{"formula": "180° domain wall on (100) in polar orthorhombic (Pca21) ZrO₂", "case": "with the tetragonal pattern reversed and the polar layers in register", "xc": "LDA on r2SCAN+rVV10 geometries", "remark": "not checked against measurements", "wall energy [mJ/m²]": 228.6, "domain-wall migration barrier for a one-step move of the whole wall, oxygen crossing the cation plane [mJ/m²]": 31.7}
{"formula": "(10-10) 180° domain wall in R3c LiTaO₃", "case": "X wall, +3% biaxial strain in the (0001) plane", "xc": "r2SCAN+rVV10", "remark": "not checked against measurements; the cell's two walls differ", "wall energy [mJ/m²]": 75.5, "DW migration barrier (whole wall, one step) [mJ/m²]": 7.4, "field needed to eliminate the energy barrier to moving the whole wall at 0 K [MV/cm]": 1.1}
{"formula": "180° domain wall on (010) in polar orthorhombic (Pca21) HfO₂", "case": "locally Pbca wall with reversed tetragonal pattern and polar layers in register, biaxial strain -3% across the polar axis", "xc": "r2SCAN+rVV10", "remark": "not checked against measurements", "wall energy [mJ/m²]": -100.6, "energy barrier for collective wall migration by one step (O remains in its cation tetrahedron) [mJ/m²]": 483.4, "critical field for rigid domain-wall motion at 0 K with oxygen remaining in its cation tetrahedron [MV/cm]": 29, "polarization jump across the domain wall, O kept within its cation tetrahedron [μC/cm²]": 126.9, "excess length normal to the domain wall [pm]": -4}
{"formula": "180° DW on (31-40) in wurtzite-type AlN", "case": "kinked IDB*, kink spacing 3½ cells, migrating by kink motion, +1% biaxial strain perpendicular to the polar axis", "xc": "r²SCAN", "remark": "not checked against measurements", "wall energy [mJ/m²]": 259.1, "DW migration barrier (whole wall, one step) [mJ/m²]": 133.9, "polarization change across the domain wall [μC/cm²]": 260.1}
{"formula": "the 180° domain wall on (21-30) in wurtzite ZnS", "case": "an IDB* with a kink every 2½ cells, whose step moves those kinks, at -4% biaxial strain across the polar axis", "xc": "r²SCAN", "remark": "not checked against measurements", "wall energy [mJ/m²]": 239.4, "DW migration barrier (whole wall, one step) [mJ/m²]": 118.1, "polarization change across the domain wall [μC/cm²]": 142.8}
{"formula": "the 180° domain wall on (110) in tetragonal PbTiO3", "case": "with a and b clamped to SrTiO3", "xc": "r2SCAN+rVV10", "remark": "not checked against measurements", "wall energy [mJ/m²]": 163.5, "DW migration barrier (whole wall, one step) [mJ/m²]": 60.6, "field needed to eliminate the energy barrier to moving the whole wall at 0 K [MV/cm]": 2.4, "polarization change across the domain wall [μC/cm²]": 180.6, "excess length normal to the domain wall [pm]": 0, "largest Bloch-like polar displacement in the wall [Å]": 0.100}
{"formula": "180° DW on (21-30) in wurtzite-type Al₀.₆₆₇Ga₀.₃₃₃N", "case": "IDB* domain wall, kink-to-kink distance 2½ cells, step carried by the kinks already present, one random site decoration over 216 sites", "xc": "LDA on r2SCAN+rVV10 geometries", "remark": "not checked against measurements", "wall energy [mJ/m²]": 344}
{"formula": "180° DW on (10-10) in wurtzite-type Ga₀.₉₁₇Y₀.₀₈₃N", "case": "zigzag inversion domain wall IDB*, one random distribution of the alloying elements, 216 sites in the model", "xc": "LDA on r2SCAN+rVV10 geometries", "remark": "not checked against measurements", "wall energy [mJ/m²]": 264, "average activation energy per unit wall area for moving a flat domain wall by one step [mJ/m²]": 526}
{"formula": "the 180° domain wall on (21-30) in wurtzite ZnO", "case": "an IDB* with a kink every 2½ cells, whose step moves those kinks, at -1% biaxial strain across the polar axis", "xc": "r²SCAN", "remark": "not checked against measurements", "wall energy [mJ/m²]": 201.9, "DW migration barrier (whole wall, one step) [mJ/m²]": 100.2, "polarization change across the domain wall [μC/cm²]": 178.0}
{"formula": "the 180° domain wall on (100) in tetragonal KNbO3", "case": "at -1% biaxial strain across the polar axis", "xc": "LDA on r2SCAN+rVV10 geometries", "remark": "not checked against measurements", "wall energy [mJ/m²]": 17.6}
{"formula": "180° domain wall on (010) in polar orthorhombic (Pca21) Zr₀.₇₅Hf₀.₂₅O₂", "case": "with the tetragonal pattern kept and the polar layers shifted by half a cell, cations ordered with one Hf in each 12-atom cell", "xc": "r²SCAN", "remark": "not checked against measurements", "wall energy [mJ/m²]": 287.5, "energy barrier for collective wall migration by one step (O remains in its cation tetrahedron) [mJ/m²]": 64.3, "polarization jump across the domain wall, O kept within its cation tetrahedron [μC/cm²]": 103.6}
{"formula": "the 180° domain wall on (11-20) in wurtzite BN", "case": "the armchair inversion boundary, at +4% biaxial strain across the polar axis", "xc": "r2SCAN+rVV10", "remark": "not checked against measurements", "wall energy [mJ/m²]": 790.3, "DW migration barrier (whole wall, one step) [mJ/m²]": 929.6, "field needed to eliminate the energy barrier to moving the whole wall at 0 K [MV/cm]": 69, "polarization change across the domain wall [μC/cm²]": 403.4}
{"formula": "180° domain wall on (010) in polar orthorhombic (Pca21) Hf₀.₅Zr₀.₅O₂", "case": "with the tetragonal pattern kept and the polar layers shifted by half a cell, cations ordered in planes that alternate along c, at -3% biaxial strain across the polar axis", "xc": "LDA on r2SCAN+rVV10 geometries", "remark": "not checked against measurements", "wall energy [mJ/m²]": 367.6, "energy barrier for collective wall migration by one step (O remains in its cation tetrahedron) [mJ/m²]": 23.7}
{"formula": "180° domain wall on (010) in polar orthorhombic (Pca21) Hf₀.₇₅Zr₀.₂₅O₂", "case": "with the tetragonal pattern reversed and the polar layers in register, which is locally Pbca, cations ordered with one Zr in each 12-atom cell", "xc": "HSE06 on r2SCAN+rVV10 geometries", "remark": "not checked against measurements", "wall energy [mJ/m²]": -13.9, "domain-wall migration barrier for a one-step move of the whole wall, oxygen crossing the cation plane [mJ/m²]": 272.5}
{"formula": "180° DW on (11-20) in wurtzite-type AgI", "case": "armchair domain wall between opposite polarities, +3% biaxial strain transverse to the polar axis", "xc": "r²SCAN", "remark": "not checked against measurements", "wall energy [mJ/m²]": 29.8, "DW migration barrier (whole wall, one step) [mJ/m²]": 18.8, "polarization change across the domain wall [μC/cm²]": 37.0}
{"formula": "the 180° domain wall on (21-30) in wurtzite LiI", "case": "an IDB* with a kink every 2½ cells, whose step moves those kinks, at -3% biaxial strain across the polar axis", "xc": "HSE06 on r2SCAN+rVV10 geometries", "remark": "not checked against measurements", "wall energy [mJ/m²]": 32.5, "DW migration barrier (whole wall, one step) [mJ/m²]": 23.7}